ordered W₀.₅Mo₀.₅S₁.₅Se₀.₅ (P3m1, No. 156) (under uniaxial strain of -3% in the [11̄00] direction) was studied in PET-OMat-S+D3(BJ) (machine-learned potential), where its elastic strain energy equals 10.88 meV atom⁻¹ and its stress along the uniaxial loading direction (positive for tension) equals -6.475 GPa. Within DFT (LDA), LaTi₃Si₄ (Pm, No. 6) ((010) in-plane biaxial strain of -3.6%) is found to have a density of states within about 0.2 eV of the Fermi energy of 0.597 states/eV per atom, an elastic strain energy of 29.64 meV atom⁻¹ and an average in-plane stress (tensile positive) of -7.933 GPa. Mn₂FePtNi₁₂ (Pmmm, No. 47) was studied in PET-OMat-S (machine-learned potential), where its mean atomic volume equals 11.4 Å3/atom. Ge₅Si (Imm2, No. 44) ((001) in-plane biaxial strain of +1%, no out-of-plane cell relaxation) was studied in DFT-PBEsol, where its min. optical phonon freq. at Γ (imag. as negative) equals 76.57 cm^-1.